Computed values

Task: estimate the r2SCAN result for Mg2Ni7P4 (Pmn21, no. 31).
Answer: minimum nickel–phosphorus bond distance d_min 2.12 angstrom, minimum magnesium–phosphorus bond distance d_min 2.72 angstrom and minimum magnesium–nickel bond distance d_min 2.77 angstrom

Q: What does r2SCAN + spin-orbit coupling give for C10H10F2O6 (P-1)?
A: The energy separation of the spin-split valence bands is 0.00 meV, the k-linear spin-splitting coefficient of the valence band is 0.00 eV Å, the magnitude of the conduction-band spin splitting is 0.00 meV and the conduction-band spin-splitting coefficient α is 0.00 eV Å.